First-principles data

Q: What does r²SCAN+rVV10 give for the etch step (*Si)2(*SiH)SnF + HF(g) → (*Si)(*SiH)SnF2 + *SiH (HF breaking the Sn-Si back bond; Sn in place of the reacting Si atom) on hydrogen-passivated Si(100)-2×1 surface with one hydrogen atom on each dimer atom (A_cell = 1.18 nm²) (remark: its k-points omit Γ, so the gap may be too wide)?
A: The highest occupied level of the slab (before the step, relative to vacuum) is -5.59 eV and the lowest unoccupied level of the slab (before the step, relative to vacuum) is -3.97 eV.

Q: What does r²SCAN+rVV10 give for the etch step (*O)3SiH + HF(g) + H2O(g) → (*O)3SiF + H2(g) + H2O(g) (HF replacing H, with H2O as the proton's relay) on OH-terminated SiO2(101) (α-cristobalite, single silanols, 4.9 OH nm⁻²) (A_cell = 1.63 nm²)?
A: The highest occupied level of the slab (after the step, with any gaseous product gone, relative to vacuum) is -8.21 eV, the lowest unoccupied level of the slab (after the step, with any gaseous product gone, relative to vacuum) is -1.53 eV and the change in the cell's outward dipole (after the step, with any gaseous product gone, from the surface before the step) is -0.12 e Å.